Simulation summary

Formula	Symmetry	System	Functional	Result
NbWMo2S8	Cm	+2.4% uniaxial strain along [010]	PBE+D3(BJ)	average volume per atom 18 Å^3/atom
ScSbO$_{4}$	Cmmm	+5.4% shear deformation between [001] and [010]	HSEsol	calculated E$_{g}$^dir 2.963 eV